At the PBE+D3(BJ)-ATM level, Ti4HfRuC2N4 (C2) shows an alloy formation enthalpy from the Imm2 parent compounds Ti2HfCN2 and Ti2RuCN2 of 44.69 meV per atom.